Computed values

r2SCAN meta-GGA predicts that Cl(C) (site 3 of 3) in Ta4Nb2C5 (tantalum niobium carbide) in #12 (20% Cl) has a N(E) within ~0.4 eV of EF of 0.418 states/eV per atom.
WC predicts that Ti(Nb) in Nb2Rh9Zn intermetallic in #123 (25% Ti) has a N(E) within ~0.4 eV of EF of 0.883 states/eV per atom.
r2SCAN meta-GGA gives Ti2Nb3Ge3 (titanium niobium germanide) in #193 a N(E) within ~0.4 eV of EF of 0.836 states/eV per atom.
r2SCAN meta-GGA gives Y2Rh3GaGe4 (yttrium rhodium gallium germanide) in #115 a N(E) within ~0.4 eV of EF of 0.440 states/eV per atom.
DFT (PBEsol) gives Hf6InGaN (hafnium indium gallium nitride) in #156 a N(E) within ~0.4 eV of EF of 0.835 states/eV per atom, an energy relative to the composition-weighted average of Hf6In2N and Hf6Ga2N in their P-3m1 forms of 9.214 meV atom⁻¹ and a max. Γ phonon freq. (computed cell) of 506.1 cm-1.
DFT (PBEsol) gives AlB3PSbAs2 in #8 a N(E) within ~0.4 eV of EF of 0.082 states/eV per atom and an energy relative to the composition-weighted average of AlB3PAs3 and AlB3PSb3 in their Pm forms of -2.108 meV atom⁻¹.
r2SCAN+SOC predicts that Sr2YS3 (strontium yttrium sulfide) in #164 has a N(E) within ~0.4 eV of EF of 0.254 states/eV per atom.
r2SCAN meta-GGA gives Y(Zr) in ScZrAuZn intermetallic in #99 (1 in 8) a N(E) within ~0.4 eV of EF of 0.783 states/eV per atom.
HSEsol gives Cd substituting for Ni in Ni3Si in Pm-3m (1 in 24) a N(E) within ~0.4 eV of EF of 0.213 states/eV per atom.
r2SCAN meta-GGA gives Ag(Ir) (site 2 of 4) in La3Ir8In intermetallic in #8 (1 in 24) a N(E) within ~0.4 eV of EF of 0.812 states/eV per atom.
BLYP predicts that v(Ir) (q = 0) (site 2 of 2) in BaIr intermetallic in #194 (32-atom cell) has a N(E) within ~0.4 eV of EF of 1.071 states/eV per atom.
HSE06 hybrid DFT gives Au substituting for Si in Hf2Si in I4/mcm (1 in 8) a N(E) within ~0.4 eV of EF of 0.454 states/eV per atom.
DFT (PBEsol) predicts that RuPt4Pd intermetallic in #123 has a N(E) within ~0.4 eV of EF of 1.286 states/eV per atom, a G_VRH of 104.5 GPa, a Hill-averaged Young's modulus of 279.1 GPa, an elastic tensor component C11 of 452.1 GPa, an elastic tensor component C12 of 180.9 GPa and an elastic tensor component C13 of 223.0 GPa.
r2SCAN+D3(BJ) gives Ta3NbSe8 (tantalum niobium selenide) in #164 a N(E) within ~0.4 eV of EF of 0.495 states/eV per atom and an energy relative to the composition-weighted average of TaSe2 and NbSe2 in their P-3m1 forms of -2.071 meV atom⁻¹.
r2SCAN meta-GGA gives Al(i) (q = 0) in AgAl7 intermetallic in #166 (32-atom cell) a N(E) within ~0.4 eV of EF of 0.319 states/eV per atom.
r2SCAN+SOC predicts that Zn(Pd) (q = 0) (next to 8 Pd and 4 Zn) in Pd8Zn2As (palladium zinc arsenide) in #71 (33-atom cell) has a N(E) within ~0.4 eV of EF of 0.373 states/eV per atom.
rev-vdW-DF2 gives Zr6PdSn2 in P31m a N(E) within ~0.4 eV of EF of 1.006 states/eV per atom.
HSE06 hybrid DFT gives v(Zn) (q = 0) (9-fold site) in MgScZn3 intermetallic in #11 (40-atom cell) a N(E) within ~0.4 eV of EF of 0.397 states/eV per atom.
r2SCAN meta-GGA gives Ir substituting for Pt in LaPtAl in Pnma (1 in 8) a N(E) within ~0.4 eV of EF of 0.451 states/eV per atom.
r2SCAN meta-GGA gives a neutral Y-on-Mg antisite (next to 10 Mg, 1 Mn and 1 Y) in Mg14YMn in P-6m2 (32-atom cell) a N(E) within ~0.4 eV of EF of 0.504 states/eV per atom, a spin polarization near EF of -7.61 %, a net spin magnetic moment per cell of 8.624 μ_B and a maximum site-projected spin moment of 4.159 μ_B.
r2SCAN meta-GGA gives Ti(Y) in LaYRu2Si2 (lanthanum yttrium ruthenium silicide) in #99 (1 in 4) a N(E) within ~0.4 eV of EF of 0.576 states/eV per atom.
WC gives a neutral Pt-on-Al antisite in PtCu3Al in R3m (35-atom cell) a N(E) within ~0.4 eV of EF of 0.361 states/eV per atom.
HSE06 hybrid DFT predicts that v(Pd) (q = 0) in Ti4Nb3Pd intermetallic in #47 (32-atom cell) has a N(E) within ~0.4 eV of EF of 1.158 states/eV per atom.
r2SCAN meta-GGA predicts that Sn(Si) in Sc3SiC in #221 (1 in 8) has a N(E) within ~0.4 eV of EF of 0.420 states/eV per atom.